{"formula": "HfZrO4", "sg": "Pc, monoclinic", "case": "fluorine-yttrium pair (F(O)–Y(Hf)), polar orthorhombic phase, Hf and Zr in alternate (001) planes, charge -1, spin 1/2, on the O site with 1 Hf and 2 Zr at a mean 2.11 Å, about C1 symmetry, nucleus: F with 2 Zr at 2.18 to 2.23 Å and 1 Y at 2.32 Å, part of the defect, 2.18 Å from the atom with the most spin", "xc": "hybrid DFT (HSE06)", "remark": "this charge is never the stable one; in a test radical the isotropic part was over 25% off the all-electron value", "principal value of A(¹⁹F) with the smallest magnitude [MHz]": -10.3, "¹⁹F principal hyperfine coupling constant (intermediate in magnitude) [MHz]": -11.6, "¹⁹F principal hyperfine coupling constant (largest in magnitude) [MHz]": 11.8, "core-polarization contribution to the isotropic ¹⁹F hyperfine constant [MHz]": -1.82}
{"formula": "MgO", "sg": "Fm-3m, cubic", "case": "fluorine-fluorine pair (F(O)–F(O)), charge +1, spin 1/2, about D2h symmetry, nucleus: F with 4 Mg at 2.03 to 2.19 Å, part of the defect, 2.4 Å from the atom with the most spin, mean of 2 alike", "xc": "hybrid DFT (HSE06)", "remark": "this charge is never the stable one; in a test radical the isotropic part was over 25% off the all-electron value", "principal value of A(¹⁹F) with the smallest magnitude [MHz]": 1534, "¹⁹F principal hyperfine coupling constant (intermediate in magnitude) [MHz]": 1534, "¹⁹F principal hyperfine coupling constant (largest in magnitude) [MHz]": 1681, "core-polarization contribution to the isotropic ¹⁹F hyperfine constant [MHz]": 4.34}